Calculated properties

With r²SCAN+rVV10//rev-vdW-DF2, we obtain for the dissociation of adsorbed MoF₆ into adsorbed MoF₅ and F on CO-precovered Mo(110) (10.7 CO per nm²) (periodic surface cell of 1.12 square nanometres) (remark: the same calculation in rev-vdW-DF2 missed its lab check on clean surfaces' barriers; any barrier to entering the layer is left out) an E_TS − E(gas-phase reactant) of -0.78 eV.